Simulation summary

Au11Mg in Cmmm, #65 / DFT (r2SCAN) / free-carrier plasma energy without interband screening 7.44 eV / smallest principal value of unscreened ħω_p 7.24 eV / quasi-static Q_LSPR (−ε1/ε2) at 633 nm 4.0 / solar energy absorption of an opaque layer 21 % / luminous transmittance of a 10 nm thick film 58 % / spectral width of the indefinite-permittivity range 0.00 eV
LaIr4Ge2 in P42/mnm / DFT (r2SCAN) / free-carrier plasma energy without interband screening 3.11 eV / smallest principal value of unscreened ħω_p 2.74 eV / ħω of the lowest plasmon 15.68 eV / solar energy absorption of an opaque layer 46 % / luminous transmittance of a 10 nm thick film 17 % / spectral width of the indefinite-permittivity range 0.00 eV
Sr2Cu4GaGe3 in P-4m2 / DFT (r2SCAN) / free-carrier plasma energy without interband screening 5.50 eV / smallest principal value of unscreened ħω_p 4.84 eV / ħω of the lowest plasmon 13.53 eV / quasi-static Q_LSPR (−ε1/ε2) at 633 nm 0.83 / solar energy absorption of an opaque layer 35 % / luminous transmittance of a 10 nm thick film 43 %
Ca3Ni6SiB2 in R-3m / DFT (r2SCAN) / free-carrier plasma energy without interband screening 2.98 eV / smallest principal value of unscreened ħω_p 2.31 eV / ħω of the lowest plasmon 13.60 eV / quasi-static Q_LSPR (−ε1/ε2) at 633 nm 0.41 / solar energy absorption of an opaque layer 42 % / luminous transmittance of a 10 nm thick film 36 %
AlAu2SrZn in I-4m2, #119 / DFT (r2SCAN) / free-carrier plasma energy without interband screening 5.80 eV / smallest principal value of unscreened ħω_p 4.14 eV / ħω of the lowest plasmon 8.84 eV / quasi-static Q_LSPR (−ε1/ε2) at 633 nm 0.67 / solar energy absorption of an opaque layer 29 % / luminous transmittance of a 10 nm thick film 25 %
Au10CaLa in Pmmm, #47 / DFT (r2SCAN) / free-carrier plasma energy without interband screening 5.12 eV / smallest principal value of unscreened ħω_p 3.77 eV / ħω of the lowest plasmon 22.14 eV / quasi-static Q_LSPR (−ε1/ε2) at 633 nm 0.77 / solar energy absorption of an opaque layer 34 % / luminous transmittance of a 10 nm thick film 42 %
Cu4Ni2Y in I4/mmm, #139 / DFT (r2SCAN) / free-carrier plasma energy without interband screening 4.13 eV / smallest principal value of unscreened ħω_p 3.12 eV / ħω of the lowest plasmon 10.97 eV / quasi-static Q_LSPR (−ε1/ε2) at 633 nm 0.30 / solar energy absorption of an opaque layer 36 % / luminous transmittance of a 10 nm thick film 27 %
BaLa2Ru in R3m / DFT (r2SCAN) / free-carrier plasma energy without interband screening 1.56 eV / ħω of the lowest plasmon 9.49 eV / solar energy absorption of an opaque layer 47 % / luminous transmittance of a 10 nm thick film 26 % / spectral width of the indefinite-permittivity range 0.00 eV / average interband ε₂ between 800 and 2500 nm 29